Calculated properties

## EuAgP (europium silver phosphide) (P6_3/mmc, No. 194)
r²SCAN results
max. atomic moment: 6.86 Bohr magnetons
magnetization: 1.23 T
Fermi-level spin polarization magnitude: 100 %
energy of the lowest non-ferromagnetic order relative to the ferromagnetic state: 16 meV per magnetic atom

## LaCoSi (lanthanum cobalt silicide) (P4/nmm, No. 129)
GGA-PBE results
max. atomic moment: 0.41 Bohr magnetons
magnetization: 0.06 T
Fermi-level spin polarization magnitude: 36 %
energy of the lowest non-ferromagnetic order relative to the ferromagnetic state: 1 meV per magnetic atom

## K2NiP (Cmcm)
r²SCAN results
max. atomic moment: 0.75 Bohr magnetons
magnetization: 0.11 T
Fermi-level spin polarization magnitude: 100 %
energy of the lowest non-ferromagnetic order relative to the ferromagnetic state: 3.3 meV per magnetic atom

## Gd5Ru2P5 (gadolinium ruthenium phosphide) (I4/mmm, No. 139)
r²SCAN results
remark: the magnetic order is undecided
max. atomic moment: 7.08 Bohr magnetons
magnetization: 1.62 T
Fermi-level spin polarization magnitude: 62 %
energy of the lowest non-ferromagnetic order relative to the ferromagnetic state: 2 meV per magnetic atom

## C15 Ru2La
r²SCAN results
remark: the magnetic order is undecided
max. atomic moment: 0.20 Bohr magnetons
magnetization: 0.07 T
Fermi-level spin polarization magnitude: 49 %
energy of the lowest non-ferromagnetic order relative to the ferromagnetic state: 3 meV per magnetic atom

## Eu2OF2 (P-3m1)
r²SCAN results
remark: the magnetic order is undecided
max. atomic moment: 6.70 Bohr magnetons
magnetization: 2.02 T
energy of the lowest non-ferromagnetic order relative to the ferromagnetic state: 1 meV per magnetic atom

## YEu2O4Br (R-3m, No. 166)
r²SCAN results
remark: the magnetic order is undecided
max. atomic moment: 5.90 Bohr magnetons
magnetization: 1.02 T
energy of the lowest non-ferromagnetic order relative to the ferromagnetic state: 1 meV per magnetic atom

## Ni6InSb (nickel indium antimonide) (Fm-3m, No. 225)
r²SCAN results
remark: the magnetic order is undecided
max. atomic moment: 0.06 Bohr magnetons
magnetization: 0.03 T
Fermi-level spin polarization magnitude: 41 %
energy of the lowest non-ferromagnetic order relative to the ferromagnetic state: 0.2 meV per magnetic atom

## LaUSe2 (R-3m)
r²SCAN results
remark: the magnetic order is undecided
max. atomic moment: 2.72 Bohr magnetons
magnetization: 0.34 T
Fermi-level spin polarization magnitude: 19 %
energy of the lowest non-ferromagnetic order relative to the ferromagnetic state: 0.0 meV per magnetic atom

## FeSnSb (Fmmm)
r²SCAN results
max. atomic moment: 2.70 Bohr magnetons
magnetization: 0.47 T
Fermi-level spin polarization magnitude: 20 %
energy of the lowest non-ferromagnetic order relative to the ferromagnetic state: 39 meV per magnetic atom

## intermetallic NiIr2Zn (P4/mmm, No. 123)
r²SCAN results
remark: the magnetic order is undecided
max. atomic moment: 0.79 Bohr magnetons
magnetization: 0.33 T
Fermi-level spin polarization magnitude: 5 %
energy of the lowest non-ferromagnetic order relative to the ferromagnetic state: 1.9 meV per magnetic atom

## MnClF (P4/mmm)
r2SCAN+rVV10 results
max. atomic moment: 3.95 Bohr magnetons
magnetization: 0.00 T
energy of the lowest non-ferromagnetic order relative to the ferromagnetic state: -74.6 meV per magnetic atom

## Ti2MoSb2 (titanium molybdenum antimonide) (I4/mmm, No. 139)
r²SCAN results
remark: the magnetic order is undecided
max. atomic moment: 0.11 Bohr magnetons
magnetization: 0.02 T
Fermi-level spin polarization magnitude: 1 %
energy of the lowest non-ferromagnetic order relative to the ferromagnetic state: 0.0 meV per magnetic atom

## MgCo2P2 (I4/mmm)
r²SCAN results
remark: the magnetic order is undecided
max. atomic moment: 0.59 Bohr magnetons
magnetization: 0.00 T
Fermi-level spin polarization magnitude: 0.0 %
energy of the lowest non-ferromagnetic order relative to the ferromagnetic state: -2 meV per magnetic atom

## Ca2Ir2I (calcium iridium iodide) (P-6m2, No. 187)
r²SCAN results
remark: the magnetic order is undecided
max. atomic moment: 0.56 Bohr magnetons
magnetization: 0.10 T
Fermi-level spin polarization magnitude: 28 %
energy of the lowest non-ferromagnetic order relative to the ferromagnetic state: 0.9 meV per magnetic atom

## intermetallic GdPdZn (P-62m, No. 189)
r²SCAN results
max. atomic moment: 7.11 Bohr magnetons
magnetization: 0.00 T
Fermi-level spin polarization magnitude: 0.0 %
energy of the lowest non-ferromagnetic order relative to the ferromagnetic state: -5 meV per magnetic atom

## Mg2CoNi2Si (magnesium cobalt nickel silicide) (C2/m, No. 12)
r²SCAN results
max. atomic moment: 1.31 Bohr magnetons
magnetization: 0.21 T
Fermi-level spin polarization magnitude: 11 %
energy of the lowest non-ferromagnetic order relative to the ferromagnetic state: 26.4 meV per magnetic atom

## Sr8Mn8O21 (strontium manganese oxide) (P2/m, No. 10)
r2SCANh results
max. atomic moment: 3.13 Bohr magnetons
magnetization: 0.00 T
energy of the lowest non-ferromagnetic order relative to the ferromagnetic state: -61 meV per magnetic atom

## LaFeGe3 (lanthanum iron germanide) (I4mm, No. 107)
r²SCAN results
max. atomic moment: 1.69 Bohr magnetons
magnetization: 0.14 T
Fermi-level spin polarization magnitude: 7 %
energy of the lowest non-ferromagnetic order relative to the ferromagnetic state: 49 meV per magnetic atom

## intermetallic NpAu2Pb (Fm-3m, No. 225)
r²SCAN results
max. atomic moment: 3.73 Bohr magnetons
magnetization: 0.49 T
Fermi-level spin polarization magnitude: 6 %
energy of the lowest non-ferromagnetic order relative to the ferromagnetic state: 300 meV per magnetic atom

## YbAgO2 (ytterbium silver oxide) (R-3m, No. 166)
r²SCAN results
remark: the magnetic order is undecided
max. atomic moment: 0.90 Bohr magnetons
magnetization: 0.00 T
energy of the lowest non-ferromagnetic order relative to the ferromagnetic state: 0.0 meV per magnetic atom

## Ba2PbMnO6 (barium lead manganese oxide) (Fm-3m, No. 225)
r2SCAN+U results
remark: the magnetic order is undecided
max. atomic moment: 2.68 Bohr magnetons
magnetization: 0.00 T
energy of the lowest non-ferromagnetic order relative to the ferromagnetic state: 0.0 meV per magnetic atom

## Ce3Ni4Si4 (cerium nickel silicide) (I4/mmm, No. 139)
r²SCAN results
max. atomic moment: 0.94 Bohr magnetons
magnetization: 0.15 T
Fermi-level spin polarization magnitude: 30 %

## Cr2TcRu3Ge2 (chromium technetium ruthenium germanide) (Pmmm, No. 47)
GGA-PBEsol results
max. atomic moment: 2.01 Bohr magnetons
magnetization: 0.14 T
Fermi-level spin polarization magnitude: 66 %
energy of the lowest non-ferromagnetic order relative to the ferromagnetic state: -17 meV per magnetic atom